First-principles data

At the DFT-PBEsol level, WLaLiH9 [P-6m2] shows a frequency of the softest optical mode at the Brillouin-zone center of 92 cm⁻¹, an ω_max(Γ) without LO-TO splitting of 1854 cm⁻¹ and a H vibrational wavenumber (in phase with its own images) of 1164 cm⁻¹. At the DFT-r2SCAN level, RhAlO3 [R3m] shows a clamped-ion permittivity ε_∞ computed with the r2SCAN functional of 5.70. At the DFT-r2SCAN level, YCa2S3 [P-3m1] shows a V/N of 22 Å3/atom. At the DFT-r2SCAN level, Ca9P [P-3m1] shows a heat of formation of -0.3 eV per atom. According to r2SCAN+rVV10, CsYTe2 [P3m1] has a hole density-of-states effective mass of 1.63 m₀, a vertical energy spacing from the valence band edge to the next band below of 0.00 eV and a minimum splitting between the top two valence bands near the VBM of 0.00 eV. At the DFT-r2SCAN level, Ga2Zr [Cmmm] shows a mass per unit volume of 7.21 g/cm^3, a decomposition energy (negative if stable) of 26 meV per atom, an E_coh of 4.41 eV per atom and an electronic density of states at the Fermi level N(E_F) of 0.31 per eV per atom. According to DFT-r2SCAN, PdBe2S3 [Imm2] has a V/N of 16 Å3/atom. According to DFT-PBEsol, Cs2Te2Br [I4/mmm] has a mass per unit volume of 4.98 g/cm^3 and an electronic density of states at the Fermi level N(E_F) of 0.15 per eV per atom. At the r2SCAN+rVV10 level, Ru2Lu7Te2 [Imm2] shows a V/N of 24 Å3/atom. According to DFT-r2SCAN, InBi (indium bismuthide) [P4/nmm] has a heat of formation of 0.0 eV per atom. According to DFT-PBEsol, AlAuTi [F-43m] has a heat of formation of -0.5 eV per atom. At the DFT-r2SCAN level, BaAu2H2 [P-6m2] shows a decomposition energy (negative if stable) of 42 meV per atom and an electronic density of states at the Fermi level N(E_F) of 0.14 per eV per atom. At the DFT-r2SCAN level, Cu3P (copper(I) phosphide) [Pm-3m] (remark: without LO-TO splitting) shows a top zone-centre optical mode of 439 cm⁻¹. According to DFT-r2SCAN, Cu2P2SeS [Cc] has a heat of formation of -0.2 eV per atom. At the DFT-r2SCAN level, Sr2NF [I41/amd] shows a static ε_r of 20. At the DFT-r2SCAN level, V3IrB4 [P-6m2] shows a heat of formation of -0.7 eV per atom. At the DFT-r2SCAN level, SrKSb [F-43m] shows a V/N of 43 Å3/atom. According to PBE, for the best-conducting or the mean polarisation, Cd2Mg2Ca [P4/mbm] (wavelength: 633, thickness: 10) has an E_pl of the lowest plasmon mode (best-conducting or average polarization) of 8.72 eV. At the DFT-PBEsol level, Al5Li2H [R-3m] shows a ρ(300 K) of 9 uOhm cm. At the DFT-r2SCAN level, otavite (CdCO3) [R-3c] shows an optical dielectric constant of 3.13, a frequency of the softest optical mode at the Brillouin-zone center of 91 cm⁻¹ and a maximum phonon frequency ω_max at Γ (with NAC) of 1546 cm⁻¹. According to DFT-r2SCAN, RbBrF6 (rubidium hexafluorobromate) [R-3m] has a mass per unit volume of 3.50 g/cm^3. According to r2SCAN+rVV10, In5Ti2 [P4/mbm] has a mass per unit volume of 7.46 g/cm^3, a decomposition energy (negative if stable) of -96 meV per atom, an E_coh of 3.56 eV per atom and an electronic density of states at the Fermi level N(E_F) of 0.38 per eV per atom. According to DFT-r2SCAN, Ni2AlGe [Fm-3m] has a heat of formation of -0.3 eV per atom. According to r2SCAN+rVV10, Cu3LaPO [P4/nmm] has a heat of formation of -1.3 eV per atom.